trigonal Rh5Co(10-10) in #164, 9.2 Å film by PBEsol -> work function 4.9 eV
tetragonal Mg4AgGa5(110) in #123, 8.4 Å film by r2SCAN+SOC -> work function 3.9 eV
trigonal IrAg2CuAl4(11-20) in #156, 4.2 Å film by HSE06 -> work function 4.5 eV
B1 indium arsenide(110), 16.0 Å film by r²SCAN -> work function 4.7 eV [measured: InAs (F-43m): work function 4.9 eV (single crystal, (110) face, cleaved facet)]
tetragonal Ni4AgAl5(110) in #123, 8.1 Å film by PBEsol -> work function 4.7 eV
Pd2AuZn, (110) film, about 9 Å thick, with Ag for the outermost Au by PBEsol -> work function 4.8 eV
orthorhombic AuAg4In(100) in #65, 6.1 Å film by PBEsol -> work function 4.5 eV
rhombohedral In5Sn(10-10) in #155, 4.9 Å film by HSEsol -> work function 4.2 eV
tetragonal UNi2P2(100) in #139, 5.6 Å film by LDA (remark: doubtful) -> work function 4.2 eV
trigonal BaCaAg2Zn2(11-20) in #164, 9.3 Å film by r²SCAN -> work function 3.0 eV
Sc4TiSb5 in I4/mmm, (110) surface, 11.5 Å film by HSE06 -> work function 4.0 eV
NbWS2Te2 in Cm, sheet, 2 layers by HSEsol (remark: doubtful) -> work function 5.2 eV